Computed values

Calculations on YGaCl6 (space group R-3, no. 148) with GLLB-SC (remark: doubtful) yield a hole eff. mass (directional harmonic avg.) of 1.210 m₀.

Calculations on CdTeO4 (space group Pmn2_1, no. 31) with DFT (LDA) yield a hole eff. mass (directional harmonic avg.) of 2.016 m₀.

Calculations on BaCdAsF (space group P4/nmm) (+1.5% uniaxial strain along [001]) with DFT (PBEsol) yield a hole eff. mass (directional harmonic avg.) of 0.340 m₀, a strain energy per atom of 0.674 meV per atom and a uniaxial stress (tension positive) of 0.657 GPa.

With DFT (r2SCAN), we obtain for K5AuBi2 (space group R-3m) (remark: doubtful) a hole eff. mass (directional harmonic avg.) of 0.773 m₀.

Calculations on CaTl2MoWO8 (space group R3m, no. 160) with DFT (r2SCAN) yield a hole eff. mass (directional harmonic avg.) of 1.232 m₀.

Calculations on Cd3Be3S2Se4 (space group P3m1, no. 156) with DFT (r2SCAN) yield a hole eff. mass (directional harmonic avg.) of 0.498 m₀.

With hybrid DFT (HSE06), we obtain for CsMnBr3 (space group P6_3/mmc, no. 194) (-1% (0001) biaxial strain) (remark: not the ground state; doubtful) a hole eff. mass (directional harmonic avg.) of 0.941 m₀.

With rVV10, we obtain for C4Cl4S3 (space group P-1) (at 1.5 GPa) a hole eff. mass (directional harmonic avg.) of 3.214 m₀.

With DFT (r2SCAN), we obtain for NaCu2VTe4 (space group P-42m, no. 111) (remark: doubtful) a hole eff. mass (directional harmonic avg.) of 0.498 m₀.

With DFT (r2SCAN), we obtain for In2Al3P5 (space group R3m) (-1.5% biaxial strain in the (10-10) plane) a hole eff. mass (directional harmonic avg.) of 0.349 m₀, a strain energy per atom of 5.191 meV per atom and a mean biaxial stress (tension positive) of -2.483 GPa.

With SG4, we obtain for MgPb4SSe4 (space group I4/m) (-1% biaxial strain in the (001) plane) a hole eff. mass (directional harmonic avg.) of 0.175 m₀, a strain energy per atom of 2.642 meV per atom and a mean biaxial stress (tension positive) of -1.620 GPa.

Calculations on Kr (space group Fm-3m, no. 225) with LDA+SOC (remark: doubtful: the result may owe much to the strain of another method's geometry) yield a hole eff. mass (directional harmonic avg.) of 2.555 m₀.

Calculations on AlSiO3 (space group P-31m) (+0.5% biaxial strain in the (0001) plane) with vdW-DF2 yield a hole eff. mass (directional harmonic avg.) of 0.942 m₀, a strain energy per atom of 0.698 meV per atom and a mean biaxial stress (tension positive) of 1.887 GPa.

With DFT (PBEsol), we obtain for MgCd2Te3 (space group Cc, no. 9) (uniaxial strain ε = +0.5% along [010]) a hole eff. mass (directional harmonic avg.) of 0.239 m₀, a strain energy per atom of 0.077 meV per atom and a uniaxial stress (tension positive) of 0.187 GPa.

Calculations on Ne (space group Fm-3m, no. 225) with optB86b-vdW (remark: doubtful) yield a hole eff. mass (directional harmonic avg.) of 5.652 m₀.

With WC, we obtain for Cs2LiCoC6N6 (space group Fm-3m, no. 225) a hole eff. mass (directional harmonic avg.) of 4.208 m₀.